Cu2MoS4 (P-42m); r2SCAN and r2SCAN+rVV10 (remark: signs depend on the cell's orientation); linear electrooptic coefficient r41 (ionic term) 0.07 pm/V; linear electrooptic coefficient r63 (ionic term) 0.27 pm/V
copper iron selenide (P-42m); DFT-r2SCAN; maximum phonon frequency 265 cm-1; frequency of the uppermost LO branch as q → 0 265 cm-1; ⟨ωph⟩ 154 cm-1; first-moment Debye temperature 295 K; largest gap in the phonon spectrum 38 cm-1; phonon zero-point energy EZP 28.6 meV per atom